Computed values

Q: What does MACE-MPA-0 (machine-learned potential) give for KNa2AuO2(001) surface (No. 58) (slab thickness = 4.0 Å)?
A: The surface formation energy is 0.36 J m⁻².

Task: estimate the PBE+U result for Ba2Ca2Hf3TiO12 (No. 81) (remark: doubtful: it includes the strain energy of another functional's geometry).
Answer: ΔE_mix vs. I-42m BaCaTi2O6 and I-42m BaCaHf2O6 4.301 meV per atom

Q: What does DFT (PBEsol) give for the (11-20) surface of SnSiGe2 (R3m) (8.2 Å film, hydrogen-capped)?
A: The surface energy referenced to the bulk and molecular H2 is 0.234 J m⁻².

Q: What does DFT (PBE) give for GeSc2Se2Te2(100) surface (No. 44) (slab thickness = 5.6 Å)?
A: The IP is 4.54 eV.

Q: What does PET-OMat-S (machine-learned potential) give for AlIn3N4 (No. 215)?
A: The bulk modulus K is 135 GPa.

Task: estimate the PBE+D3(BJ) result for a sheet of beta-InSe (P63/mmc) (3 layers).
Answer: IP 5.52 eV

Q: What does PBE+D3(BJ) give for an ultrathin sheet of WMoS4 (No. 6) (4 ML) (remark: doubtful)?
A: The EA is 4.33 eV.

Q: What does MACE-MPA-0 (machine-learned potential) give for a neutral Te vacancy defect in HfTe2 (No. 164) (Hf-rich environment, 27 atoms per supercell) (remark: doubtful: it includes the strain energy of another functional's geometry)?
A: The E_form is 0.93 eV.